Calculated properties

[ωB97X-D3(BJ)] gaseous OsOCl⁺, triplet, cation of: chlorooxoosmium (remark: a ground state's spin is unsure): Os–O interatomic distance = 1.629 Å, Os–Cl interatomic distance = 2.131 Å, angle between the Os–Cl and Os–O bonds = 131 °
[rev-vdW-DF2] Ru(chd)(CO)3 adsorbed on Ru(0001) precovered with 3.8 NH per nm², 1.59 nm² cell, chd: 1,3-cyclohexadiene (remark: this method missed its lab check on clean surfaces): binding energy to the surface (negative if bound) = -3.24 eV, change in adsorption energy relative to the clean surface (positive = weaker binding) = 0.49 eV
[r²SCAN] Mo (Im-3m, cubic), substitutional Al (AlMo), 108-site supercell: Bader charge on Al = 1.05 e, d_min(Al-Mo) = 2.76 Å, Al off-site displacement = 0.00 Å, Al coordination number (CN) = 8, defect relaxation volume = -1.1 Å^3, average principal value of the force-dipole tensor = -1.8 eV
[r2SCAN+rVV10] clean α-Al₂O₃(0001) surface, surface Al atom (bonded to 3 O, and to Br of the adsorbate; 0.5 Å above the adsorbate-free surface's top heavy atom) beside reacted HBr (split into Br (on Al) and H (on O)), coverage 0.73 per nm² (remark: other products may be lower): d_min(Al–O) = 1.72 Å, longest Al–O bond length = 1.88 Å, distance from surface Al to the bonded Br atom of the adsorbate = 2.28 Å
[ωB97M-V//ωB97X-D3(BJ)] gaseous IrF6⁻, anion of: iridium hexafluoride: lowest-energy spin multiplicity = 3
[optB88-vdW//rev-vdW-DF2] the reaction Ir(MeCp)(cod)* → Ir(cyclo[C(CH2)CHCHCHCH])(cod)* + H* on Ir(111), cod: 1,5-cyclooctadiene (remark: the same calculation in rev-vdW-DF2 missed its lab check): activation energy from the adsorbed reactant = 0.70 eV, saddle-point energy with respect to the gaseous reactant = -0.67 eV
[r²SCAN] InGaZnO₄ with an amorphous structure, O atom (bonded to 1 In, 1 Ga and 1 Zn; 1.66 Å from the defect) at interstitial H (charge +1; as a hydroxyl; nearest metals In at 2.4 Å, In at 2.7 Å, Zn at 2.8 Å, Ga at 2.8 Å and In at 2.9 Å) (remark: not checked against measurements; a learned potential made the glass; without the cell's charged background, about 0.2 eV higher per unit of positive charge; with the core hole its sign may differ): O 1s binding energy shift without final-state effects, relative to the O average in the defect-free film = 0.18 eV, defect-induced initial-state shift in the O 1s binding energy of the same atom = 0.14 eV
[r2SCAN+rVV10] cation-codoped polar orthorhombic ZrO₂ containing Y (6.25% of cation sites) and Nb (6.25% of cation sites), (001) film at 0% biaxial strain, one quasi-random Zr28Y2Nb2O64 cell, single domain, axis 1 the long one and 3 along the polarization as counted from fluorite (remark: not checked against measurements): stress-form piezoelectric constant (e33) = -1.74 C m⁻², stress-form piezoelectric constant (e31) = -1.87 C m⁻², stress-form piezoelectric constant (e32) = -1.97 C m⁻², stress-form piezoelectric constant (e15) = -0.27 C m⁻², stress-form piezoelectric constant (e24) = 0.79 C m⁻²